Computed values

Formula  Case  Functional  Average DOS within approximately ±0.2 eV of the Fermi level [states/eV per atom]
intermetallic VNi$_{2}$  (001)-oriented slab, approximately 8 Å thick, with Ag on the outermost Ni sites  PBE  0.859